PBE predicts that CaPd2In (Fm-3m) has a formation energy of -0.65 eV per atom.
r2SCAN predicts that TiVP (Pnma) has a net magnetic moment of 0.00 μB per atom.